short-circuited W(110)/Hf0.5Zr0.5O2(001)/W(110) capacitor with a polar Pca2_1 film, 8 cation planes thick, ordered alloy, bcc W strained to fit the film, abrupt single-domain model, polarization counted from cubic fluorite, with Sr in place of all the outermost cations and 1 O removed for each outermost cation at its top interface, at the bottom electrode by PBEsol with a finer k-mesh on r²SCAN+rVV10 geometries (remark: the same calculation in r2SCAN+rVV10 missed its lab check; includes any change in the interface's bonding) → electron barrier change ΔΦ_n upon polarization switching (away from the electrode minus toward it) -0.18 eV